Within PET-OMAD-S (machine-learned potential), Mg2Pb2SSe3 [P3m1] is found to have an enthalpy of formation of -0.74 eV per atom.
Within MS0, rhombohedral CdHg3STe3 [R3m] is found to have an enthalpy of formation of -0.27 eV per atom.
rhombohedral Gd3O12Sc3Te [R3] was studied in HSE06 hybrid DFT, where its enthalpy of formation equals -3.14 eV per atom.
Within SCAN+rVV10, rhombohedral BaI6Rb2Sr [R3] is found to have an enthalpy of formation of -2.05 eV per atom.
Within DFT-LDA, orthorhombic BaCa2S3 [Immm] (remark: doubtful: it includes the strain energy of another functional's geometry) is found to have an enthalpy of formation of -2.26 eV per atom.
Within HSE06 hybrid DFT, tetragonal Ta2TiW3 [P4/mmm] (remark: doubtful: it includes the strain energy of another functional's geometry) is found to have an enthalpy of formation of 0.01 eV per atom.
Within PBEsol+D3(BJ), tetragonal AlCuHg2S4 [I-42m] is found to have an enthalpy of formation of -0.59 eV per atom.
Within PET-OMat-S (machine-learned potential), orthorhombic As2BaInS4 [I222] is found to have an enthalpy of formation of -0.60 eV per atom.
rhombohedral Cl6HgSn [R-3] was studied in PET-MAD-S 1.6+D3(BJ) (machine-learned potential), where its enthalpy of formation equals -1.01 eV per atom.
Within r2SCAN meta-GGA, rhombohedral Lu2PtRu3 [R-3m] is found to have an enthalpy of formation of -0.61 eV per atom.
cubic NbRhSi [F-43m] was studied in DFT (PBEsol), where its enthalpy of formation equals -0.67 eV per atom.
monoclinic K2SnTe4Zn2 [C2/m] was studied in HSE06 hybrid DFT, where its enthalpy of formation equals -0.73 eV per atom.
Within HSE06 hybrid DFT, rhombohedral CaMg2O6W [R3] is found to have an enthalpy of formation of -2.67 eV per atom.
MgHg2WN4 [I-42m] was studied in PET-MAD-S 1.6 (machine-learned potential), where its enthalpy of formation equals -0.04 eV per atom.
MgZr3 [Pmm2] was studied in rev-vdW-DF2, where its enthalpy of formation equals 0.07 eV per atom.
tetragonal Cd4S5Sn [I4/mmm] was studied in DFT (PBEsol), where its enthalpy of formation equals -0.54 eV per atom.